ordered Sn0.25Si0.75 (Cm) / r²SCAN / arithmetic mean of the Voigt and Reuss shear moduli: 39.78 GPa / E_Hill: 99.43 GPa / alloy formation energy referenced to the Cmcm phases of silicon and tin: 101.5 meV per atom / Poisson's ratio from the Hill-averaged bulk and shear moduli: 0.250 / empirical Vickers hardness estimate: 6.007 GPa / longitudinal sound velocity v_l (polycrystalline): 6.001 km/s